Calculated properties

hexagonal CsMgBr3 (cesium magnesium tribromide) (space group #194), (11-20) slab, Br termination above CsMgBr, from the bulk band edges; HSE06 hybrid DFT; valence band maximum below the vacuum level 7.4 eV